Computed values

NiSi2P3 [Cm] (Cm order) was studied in r2SCAN, where its E_f equals -0.27 eV per atom. Within PET-OMat-S (machine-learned potential), Mg2Pd2Ga [Immm] is found to have an E_f of -0.61 eV per atom. Within r2SCAN, tetragonal Au3Ni5 [I-4m2] (remark: doubtful) is found to have an E_f of 0.13 eV per atom. tetragonal tungsten dioxide [I41/amd] was studied in r2SCAN+D3(BJ), where its E_f equals -1.89 eV per atom. As measured, WO2 (P21/c) has a formation enthalpy of -562.8 kJ/mol. In9GaPb2 [P4/mmm] was studied in PBEsol, where its E_f equals 0.02 eV per atom. rhombohedral Sc4Ag2CuAl [R-3m] was studied in PBEsol, where its E_f equals -0.32 eV per atom. rhombohedral Ru3Ir2Ni2 [R-3m] was studied in r2SCAN+rVV10 (remark: doubtful: it includes the strain energy of another functional's geometry), where its E_f equals 0.12 eV per atom. tetragonal Cd2HgZn2Te5 [I-4m2] was studied in PET-MAD-S 1.6+D3(BJ) (machine-learned potential), where its E_f equals -0.47 eV per atom. CsTlCl3 [Pm-3m] was studied in PBEsol, where its E_f equals -1.36 eV per atom. rhombohedral Pb2Cd2S3Te [R3m] was studied in MS1 (remark: doubtful: it includes the strain energy of another functional's geometry), where its E_f equals -0.41 eV per atom. trigonal NaCaLuF6 [P3] was studied in r2SCAN, where its E_f equals -4.08 eV per atom. Within PET-OMat-S+D3(BJ) (machine-learned potential), monoclinic Ga5NPAs3 [Cm] is found to have an E_f of -0.27 eV per atom. Within MACE-MPA-0 (machine-learned potential), cubic Zr4Fe7Ge6 [Im-3m] is found to have an E_f of -0.48 eV per atom. monoclinic In3GaTeSe3 [Pm] (Pm-type order, 28% pairs of dissimilar atoms) was studied in rev-vdW-DF2, where its E_f equals -0.42 eV per atom. Cr6FePt5 [Immm] was studied in PBEsol (remark: doubtful), where its E_f equals -0.14 eV per atom. Within MACE-MPA-0 (machine-learned potential), hexagonal ScTaPt4Ga2 [P-6m2] is found to have an E_f of -0.83 eV per atom.